Ti2TaO in R-3m
functional: PBEsol
logarithmic mean energy of the phonons that couple: 17.0 meV
London penetration depth without defects: 63 nm
coherence length without defects: 287 nm
spread of the superconducting gap over the Fermi surface: 38 %
product of λ and the phonons' mean square energy: 367 meV²

Th2Ni2SnBi in P-4m2
functional: PBEsol
logarithmic mean energy of the phonons that couple: 10.3 meV
London penetration depth without defects: 82 nm
coherence length without defects: 1183 nm
product of λ and the phonons' mean square energy: 61 meV²

Nb6PbSb in Pm-3
functional: PBEsol
logarithmic mean energy of the phonons that couple: 17.3 meV
London penetration depth without defects: 89 nm
coherence length without defects: 13 nm
spread of the superconducting gap over the Fermi surface: 32 %
product of λ and the phonons' mean square energy: 381 meV²

NaPo in P63/mmc
functional: PBEsol
logarithmic mean energy of the phonons that couple: 3.9 meV
London penetration depth without defects: 53 nm
coherence length without defects: 510 nm
spread of the superconducting gap over the Fermi surface: 96 %
product of λ and the phonons' mean square energy: 34 meV²

SrSn5 in Immm
functional: PBEsol
logarithmic mean energy of the phonons that couple: 7.1 meV
London penetration depth without defects: 43 nm
coherence length without defects: 308 nm
spread of the superconducting gap over the Fermi surface: 34 %
product of λ and the phonons' mean square energy: 65 meV²

NaInPb6 in P-6m2
functional: PBEsol
logarithmic mean energy of the phonons that couple: 5.4 meV
London penetration depth without defects: 54 nm
coherence length without defects: 127 nm
spread of the superconducting gap over the Fermi surface: 28 %
product of λ and the phonons' mean square energy: 42 meV²

La2RhN3 in Immm
functional: PBEsol
logarithmic mean energy of the phonons that couple: 29.6 meV
product of λ and the phonons' mean square energy: 455 meV²

La3PdPt2Sn3 in P-62m
functional: PBEsol
logarithmic mean energy of the phonons that couple: 10.3 meV
product of λ and the phonons' mean square energy: 32 meV²

SrAgH3 in Pm-3m
functional: PBEsol
logarithmic mean energy of the phonons that couple: 54.5 meV
product of λ and the phonons' mean square energy: 1602 meV²

Li2Cu3Si in R-3m
functional: PBEsol
logarithmic mean energy of the phonons that couple: 20.8 meV
London penetration depth without defects: 38 nm
coherence length without defects: 1298 nm
product of λ and the phonons' mean square energy: 291 meV²

Sc3AlO in Pm-3m
functional: PBEsol
logarithmic mean energy of the phonons that couple: 25.8 meV
product of λ and the phonons' mean square energy: 309 meV²

TaAu2 in Immm
functional: PBEsol
logarithmic mean energy of the phonons that couple: 10.9 meV
product of λ and the phonons' mean square energy: 55 meV²